amorphous InGaZnO4 of low density (5.24 g/cm³), Zn atom (neighbours O at 1.88, 1.89 and 1.91 Å; nearest metal Ga at 3.02 Å; 2.06 Å from the defect) at an O vacancy (charge +1; the missing O was bonded to 2 Ga and 1 Zn; nearest metals Ga at 1.8 Å, Zn at 2.1 Å, Ga at 2.5 Å, In at 3.4 Å and In at 3.7 Å) / LAK on r2SCAN geometries (remark: not checked against measurements; a learned potential made the glass; the isotropic part lacks core polarization; this form is never the stable one in HSE06) / isotropic ⁶⁷Zn hyperfine coupling constant -3.0 MHz / zinc-67 principal hyperfine parameter A of smallest magnitude 5.0 MHz / intermediate-magnitude ⁶⁷Zn A-tensor principal component -6.1 MHz / largest-magnitude principal value of the ⁶⁷Zn hyperfine tensor -7.9 MHz